tetragonal H2Ti, O_{H} center, 12.5% O-doped by DFT (PBEsol) => electronic DOS in a window of about ±0.4 eV centered on the Fermi energy 0.338 states/eV per atom